| Compound | Space group | Method | Remark | Mixing energy relative to LaP and YP in the Fm-3m structure [meV/atom] |
|---|---|---|---|---|
| LaYP2 | P4/mmm | HSE | doubtful: it includes the strain energy of another functional's geometry | 52.80 |